DFT results

formula  case  functional  remark  result
clean monoclinic HfO2(001)  ordered monolayer of the thiol C6H5F9S (R-SH → RS* + H*, R = 1H,1H,2H,2H-perfluorohexyl, H* on a surface anion)  BEEF-vdW on rev-vdW-DF2 geometries  this kind of calculation missed its lab check; at one density or more, includes a rearrangement of the surface  energetically most favorable coverage on a per-molecule basis (out of 1.9, 2.53 and 3.79) 1.90 molecules/nm²
bare Ta(110) surface  ordered monolayer of the alkyne C20H38 (R-C≡CH → RCC* + ½ H2, R = octadecyl)  BEEF-vdW on rev-vdW-DF2 geometries  this kind of calculation missed its lab check  energetically most favorable coverage on a per-molecule basis (out of 3.72, 4.35 and 5.21) 4.35 molecules/nm²
bare Re(0001)  ordered monolayer of the thiol C12H26S (R-SH → RS* + ½ H2, R = dodecyl)  r²SCAN+rVV10 on rev-vdW-DF2 geometries  this kind of calculation missed its lab check  energetically most favorable coverage on a per-molecule basis (out of 3.81, 4.36 and 5.08) 3.81 molecules/nm²
clean monoclinic ZrO2(-111)  ordered monolayer of the phosphonic acid C12H24F3O3P (R-PO(OH)2 → RPO3H* + H*, R = 12,12,12-trifluorododecyl, H* on a surface anion)  optB88-vdW on rev-vdW-DF2 geometries  this kind of calculation missed its lab check; at one density or more, a proton has passed between the heads, so the equation gives their average form; at one density or more, protons moved, so the layer isn't quite the equation's product  optimal packing density in terms of energy per molecule, comparing 2.25 and 4.51 2.25 molecules/nm²
bare Ir(111) surface  ordered monolayer of the phosphonic acid C2H7O3P (R-PO(OH)2 → RPO3H* + ½ H2, R = ethyl)  optB88-vdW on rev-vdW-DF2 geometries  this kind of calculation missed its lab check  energetically most favorable coverage on a per-molecule basis (out of 3.93, 4.49 and 5.24) 3.93 molecules/nm²
bare Al(111)  ordered monolayer of the carboxylic acid C13H26O2 (R-COOH → RCOO* + ½ H2, R = dodecyl)  rev-vdW-DF2  this kind of calculation missed its lab check  energetically most favorable coverage on a per-molecule basis (out of 3.63, 4.15 and 4.84) 4.15 molecules/nm²
pristine (110) face of NiAl  ordered monolayer of the alkyne C8H6 (R-C≡CH → RCC* + ½ H2, R = phenyl)  BEEF-vdW on rev-vdW-DF2 geometries  this kind of calculation missed its lab check  optimal packing density in terms of energy per molecule, comparing 3.46 and 4.33 3.46 molecules/nm²
bare Au(111)  ordered monolayer of the phosphonic acid C12H24F3O3P (R-PO(OH)2 → RPO3H* + ½ H2, R = 12,12,12-trifluorododecyl)  optB88-vdW on rev-vdW-DF2 geometries  this kind of calculation missed its lab check; without the herringbone reconstruction  energetically most favorable coverage on a per-molecule basis (out of 3.43, 3.92 and 4.58) 4.58 molecules/nm²
bare Cu(100)  ordered monolayer of the thiol C11H22S (R-SH → RS* + ½ H2, R = undec-10-enyl)  BEEF-vdW on rev-vdW-DF2 geometries  this kind of calculation missed its lab check; without the metal adatoms that real thiolates bind  energetically most favorable coverage on a per-molecule basis (out of 3.94, 4.51 and 5.26) 4.51 molecules/nm²